Calculated properties

hexagonal La2O3 (space group P-3m1), rhodium substitutional on lanthanum; DFT (r2SCAN); d_min(Rh–O), q = -2 2.06 angstrom; off-centre displacement of the Rh atom at charge -2 1.24 angstrom; d_min(Rh–O), q = -4 2.05 angstrom; off-centre displacement of the Rh atom at charge -4 1.32 angstrom
B-Ta2O5 (space group C2/c), Rh on Ta's site; DD-RSH-CAM; d_min(Rh–O), q = 0 1.76 angstrom; off-centre displacement of the Rh atom at charge 0 0.17 angstrom; d_min(Rh–O), q = -1 1.88 angstrom; off-centre displacement of the Rh atom at charge -1 0.17 angstrom; d_min(Rh–O), q = -2 1.94 angstrom; off-centre displacement of the Rh atom at charge -2 0.18 angstrom
β-Ga2O3 (space group C2/m), rhodium substitutional on gallium, 4i Wyckoff site, 6 O neighbours, mean distance 2.00 Å; hybrid DFT (HSE06); d_min(Rh–O), q = +2 1.90 angstrom; off-centre displacement of the Rh atom at charge +2 0.05 angstrom; d_min(Rh–O), q = +1 1.93 angstrom; off-centre displacement of the Rh atom at charge +1 0.07 angstrom; d_min(Rh–O), q = 0 2.01 angstrom; off-centre displacement of the Rh atom at charge 0 0.09 angstrom
wurtzite ZnO (space group P63mc), rhodium substitutional on zinc; DD-RSH-CAM; d_min(Rh–O), q = 0 2.11 angstrom; off-centre displacement of the Rh atom at charge 0 0.01 angstrom